Simulation summary

## lithium vanadium selenide Li₂VSe₂ (P4̄m2)
WC results
density of states within about 0.2 eV of the Fermi level: 0.435 states/eV per atom
spin polarisation near the Fermi level: 98.18 %
largest spin moment on one atom: 2.338 μB

## CaRuO3 (Cmcm)
LAK results
density of states within about 0.2 eV of the Fermi level: 0.601 states/eV per atom

## ZrTiSe4 (P2/m)
GGA-PBEsol results
density of states within about 0.2 eV of the Fermi level: 0.168 states/eV per atom

## C4 Ge1 Si4 Sn1 (P3m1)
rev-vdW-DF2 results
remark: doubtful
density of states within about 0.2 eV of the Fermi level: 0.190 states/eV per atom